crystal & space group & theory & electron effective mass [mₑ] \\
\hline
BaSr$_{2}$GaO$_{4}$F & I4/mcm & r2SCAN & 0.42 \\
LiTlSiF6 & P312 & r2SCAN & 0.92 \\
TlHCl$_{4}$ & C2/c & r2SCAN+rVV10 & 0.91 \\
Al$_{2}$TeO$_{6}$ & P321 & r2SCAN & 0.48 \\
CoK2RbO4 & I-42m & r2SCAN+U & 27.00 \\
MnThI$_{6}$ & P$\bar{3}$1m & r2SCAN+U+rVV10 & 3.70 \\
NaHf$_{2}$VF$_{11}$ & C2/m & r2SCAN+U & 6.30 \\
U$_{2}$AmO$_{6}$ & P2 & r2SCAN+U & 7.60 \\
Sr$_{3}$PuRe$_{2}$N$_{8}$ & P$\bar{3}$m1 & r2SCAN & 9.20 \\
C$_{2}$H$_{3}$N$_{3}$O$_{4}$SZn & P$\bar{1}$ & r2SCAN+rVV10 & 16.00 \\
CsSc5S8 & C2/m & r2SCAN & 1.30 \\
Na3TbBi2Se6 & C2/m & r2SCAN+rVV10 & 0.50 \\
potassium barium phosphate (KBaPO$_{4}$) & Pnma & r2SCAN & 0.50 \\
Li$_{2}$TlSbBr$_{6}$ & R$\bar{3}$ & r2SCAN+rVV10 & 0.79 \\
Rb6CaI8 & R-3 & r2SCAN+rVV10 & 0.37 \\
RhAsS & P2$_{1}$3 & r2SCAN & 1.40 \\
NaPb2YBr8 & P2/m & r2SCAN+rVV10 & 0.72 \\
CsLiTlCl$_{3}$ & P2$_{1}$/m & r2SCAN+rVV10 & 1.00 \\
calcium thiogallate (CaGa$_{2}$S$_{4}$) & P2$_{1}$/c & r2SCAN & 0.94 \\
Cs$_{3}$La(AsO$_{4}$)$_{2}$ & P$\bar{3}$m1 & r2SCAN & 0.49 \\
Rb2MnF4 & I4/mmm & r2SCAN+U & 0.50 \\
CrAmCmHfO6 & F-43m & r2SCAN+U & 26.00 \\
Rb4AuBrCl2 & I4/mmm & r2SCAN+rVV10 & 0.89 \\
Ba$_{4}$La$_{2}$Ti$_{3}$Nb$_{2}$O$_{18}$ & R$\bar{3}$m & r2SCAN & 2.00 \\